Calculated properties

CuSrAs (I4_1md), Ag incorporated on the Sr sublattice, 1 in every 10 substituted by HSE06 hybrid DFT -> calculated widest gap near the Fermi level 0.450 eV, calculated gap between filled and empty levels 0.000 eV
CdPb2SeTe2 (P3m1), Sb incorporated on the Te sublattice (next to 6 Pb), 1 in every 8 substituted by optPBE-vdW -> calculated widest gap near the Fermi level 0.302 eV, calculated gap between filled and empty levels 0.000 eV